* NaTaSiO₅ (C2/c, No. 15): HSE06 computed band-gap energy 5.49 eV
* CeCr(PO₄)₂ (P3̄, No. 147): HSE06 computed band-gap energy 4.72 eV
* La₂SnI₂ (P3̄m1, No. 164): HSE06 computed band-gap energy 0.42 eV
* fluorite-type PtAl₂ (Fm3̄m, No. 225): r2SCAN computed band-gap energy 0.00 eV [observed: band gap 0 eV (a metal, no gap)]
* ZrTi₂O₆ (Cm, No. 8): GW (G0W0@r²SCAN) computed band-gap energy 4.95 eV
* Ba₃BiAs (P2₁/c, No. 14): r²SCAN+rVV10 computed band-gap energy 0.77 eV
* Cr₂As₃ (C2/m, No. 12): HSE06 computed band-gap energy 0.00 eV
* Ag5Sb4 (I4/mmm): r2SCAN computed band-gap energy 0.00 eV